When ScInAl2N4 (C2/m) is calculated with DFT-PBEsol (remark: without LO-TO splitting), the highest Γ-point phonon frequency is 652 cm-1. When CaSnSSe (Pmm2) is calculated with DFT-PBEsol (remark: without LO-TO splitting), the highest Γ-point phonon frequency is 202 cm-1.